Calculated properties

When BN (cubic, F-43m) is measured, the electron affinity is -0.3 eV. At the DD-RSH-CAM, as a correction to r2SCAN level, the (1 1 0) facet of c-BN (remark: about 0.6 eV more on a face of like energy) shows a DD-RSH-CAM electron affinity of 1.06 eV and an E_vac − E_VBM (DD-RSH-CAM, lowest-energy surface) of 7.63 eV.
At the DD-RSH-CAM, as a correction to r2SCAN level, the (0001) facet of Li₆S₂Te [P3₁12] shows a DD-RSH-CAM electron affinity of 1.03 eV and an E_vac − E_VBM (DD-RSH-CAM, lowest-energy surface) of 5.37 eV.
At the DD-RSH-CAM, as a correction to r2SCAN level, the (011̄2) facet of Ca₃F₂N₂Sr [R3̄m] shows a DD-RSH-CAM electron affinity of -0.07 eV and an E_vac − E_VBM (DD-RSH-CAM, lowest-energy surface) of 3.55 eV.
When N4Si3 (amorphous) is measured, the electron affinity is 2 eV. At the DD-RSH-CAM, as a correction to r2SCAN level, the (112̄0) facet of beta-N₄Si₃ shows a DD-RSH-CAM electron affinity of 0.37 eV and an E_vac − E_VBM (DD-RSH-CAM, lowest-energy surface) of 7.29 eV.